Calculated properties

Calculations on Ti₄MoRh₁₁ (P4/mmm) (middle pair) with r2SCAN meta-GGA yield a lattice constant a of 7.726 angstrom, a cell length c of 7.570 angstrom and a shortest Mo···Mo pair distance d_min of 3.785 angstrom.